Computed values

Q: What does PBEsol give for H at the Σ9 symmetric tilt grain boundary with [1-10] tilt axis and (221) habit plane in fcc Rh (areal solute density 1/0.87 nm⁻²) (remark: the same calculation in r2SCAN missed its lab check)?
A: The segregation energy from an interstitial site in bulk Rh (negative if bound) (most stable site) is -0.34 eV.